rev-vdW-DF2 gives 3R-MoSSe (space group R3m) a computed E_g^dir of 1.671 eV.
PBE0@PBE gives LiBiSeTe (space group Pmn21) (+3% uniaxial strain along [001], other dimensions held) a computed E_g^dir of 2.076 eV.
PBEsol gives Li2Na3F5 (space group I4/mmm) a computed E_g^dir of 6.419 eV.
GW (G0W0@PBE) gives cubic perovskite CaHfO3 (space group Pm-3m) a computed E_g^dir of 5.534 eV.